According to r2SCAN, the carbon-hydrogen pair (C<sub>O</sub>–H<sub>i</sub>) in bixbyite indium oxide (charge-state-specific ground-state geometry) (remark: not checked against measurements) has a transition level above valence band (+1/-1) of 1.67 eV, a pressure coefficient of the transition level's height above the valence band (+1/-1) of -5 meV/GPa and a pressure coefficient of the transition level's depth below the conduction band (+1/-1) of 38 meV/GPa. According to HSE06, wurtzite-structure ZnO containing 25 at.% lithium and 25 at.% scandium relative to total cations (fully relaxed, single Zn<sub>24</sub>Li<sub>12</sub>Sc<sub>12</sub>O<sub>48</sub> SQS) (remark: not checked against measurements) has an electromechanical coupling kt² of 33.2 %.